DFT results

D023 HfAl3 (I4/mmm), Nb substituting for Hf, 12.5% Nb | revPBE | density of states within about 0.4 eV of the Fermi level: 0.293 states/eV per atom